MACE-MPA-0 (machine-learned potential) predicts that La4Au2Zn5Ag (No. 42) (remark: doubtful: the cell and its end members may not have kept one structure) has a mixing energy relative to La2AuAg3 and La2AuZn3 in the Pmm2 structure of -7.338 meV atom⁻¹.